DFT results

Task: estimate the MACE-MPA-0 (machine-learned potential) result for orthorhombic Ca2Ni2GaC (Immm).
Answer: lowest optical phonon frequency at Γ (imaginary shown as negative) 103.2 cm-1

Task: estimate the DFT (LDA) result for trigonal Cs2LiIrBr6 (P-3m1) (remark: doubtful: it includes the strain energy of another functional's geometry).
Answer: formation energy from the elements -1.45 eV per atom

Task: estimate the MACE-MPA-0 (machine-learned potential) result for Ti substituting for Al (site 2 of 3) in Al3B5P5As3 (P3m1) (1 in 9).
Answer: substitution energy E_sub -0.20 eV

Task: estimate the DFT-r2SCAN result for Bi_Pt in trigonal ZrPtSe2Te2 (P-3m1) (site fraction 1/4).
Answer: average DOS within approximately ±0.4 eV of the Fermi level 0.315 states/eV per atom

Q: What does DFT-PBEsol give for a neutral Mg-on-Y antisite in Mg3YZn3 (P63/m) (28-atom cell)?
A: The average DOS within approximately ±0.4 eV of the Fermi level is 0.413 states/eV per atom.

Q: What does PET-OMat-S (machine-learned potential) give for the rhombohedral Rb4PtAs2(11-20) surface (R-3m) (5.8 Å thin film)?
A: The surface formation energy is 0.16 J m⁻².

Q: What does SevenNet-0 (machine-learned potential) give for N_O in a sheet of TeO3 (tellurium trioxide) (site fraction 1/24)?
A: The substitution energy E_sub is 4.30 eV.

Q: What does HSE12s give for the (110) surface of RuCoGa2 (Fm-3m) (10.3 Å film)?
A: The calculated energy gap is 0.00 eV.